Cd3Cu8GdGe4AsTe4Se11 [Pm, No. 6] by r²SCAN+rVV10 => density 5.93 g/cm³, energy above competing phases 76 meV/atom, cohesive energy 3.51 eV/atom
Ga2ZnPt3 [P4/mmm, No. 123] by r2SCAN => density 15.01 g/cm³, energy above competing phases 129 meV/atom, cohesive energy 4.59 eV/atom, states at Fermi level 0.36 per eV per atom
CrGaSr2O6 [Fm-3m, No. 225] by r²SCAN+U => density 5.79 g/cm³, energy above competing phases 103 meV/atom
Sn5Ge3O12 [R-3, No. 148] by r2SCAN => density 5.21 g/cm³, energy above competing phases 34 meV/atom, cohesive energy 4.74 eV/atom
Sc2Zr7N10 [Cmcm] by r2SCAN => density 6.33 g/cm³, energy above competing phases 5 meV/atom, cohesive energy 7.00 eV/atom, states at Fermi level 0.16 per eV per atom
Zr35Ca [P6/mmm, No. 191] by r2SCAN => density 6.40 g/cm³, cohesive energy 5.56 eV/atom, states at Fermi level 0.723 per eV per atom
SnAl2In6ZnN10 [P1, No. 1] by r2SCAN => density 6.34 g/cm³, energy above competing phases 39 meV/atom, cohesive energy 4.07 eV/atom
Cu3Ni3Ge2Si [P-62m, No. 189] by r2SCAN => density 8.43 g/cm³, cohesive energy 4.35 eV/atom, states at Fermi level 0.417 per eV per atom
Ta2TeSe3 [P63/mmc, No. 194] by r2SCAN => density 8.09 g/cm³, energy above competing phases 7 meV/atom, cohesive energy 5.08 eV/atom, states at Fermi level 0.21 per eV per atom
Nb7C3N6 [P-31m] by r2SCAN => density 6.77 g/cm³, energy above competing phases 215 meV/atom, cohesive energy 6.91 eV/atom, states at Fermi level 0.21 per eV per atom
Sr3Rh2 [R-3] by r2SCAN => density 5.29 g/cm³, energy above competing phases 61 meV/atom, cohesive energy 3.41 eV/atom, states at Fermi level 0.58 per eV per atom
W2ReAl2 [Cmmm] by r2SCAN => density 13.46 g/cm³, energy above competing phases 79 meV/atom, cohesive energy 6.29 eV/atom, states at Fermi level 0.46 per eV per atom